DFT results

r2SCAN on HSE06 geometries gives N on O's site next to Zn on Al's site in α-Al2O3 in R-3c (charge +1, spin 1/2, about C1 symmetry, nucleus: Al with 5 O at 1.85 to 1.96 Å and 1 N at 1.94 Å, 1.94 Å from the atom with the most spin) (remark: this charge is never the stable one) a ²⁷Al quadrupolar coupling constant of -4.69 MHz and a spin density integrated over the atom's Voronoi cell of 0.000 electrons.
DFT-HSE06 predicts that K incorporated on the Al sublattice in wurtzite AlN in P6₃mc, hexagonal (charge -1, spin 1/2, about Cs symmetry, nucleus: Al with 4 N at 1.87 to 1.90 Å, 4.48 Å from the atom with the most spin, mean of 2 alike) (remark: the sign means little, as η is near 1) has a ²⁷Al quadrupolar coupling constant of -2.80 MHz and an EFG asymmetry parameter η of 0.93.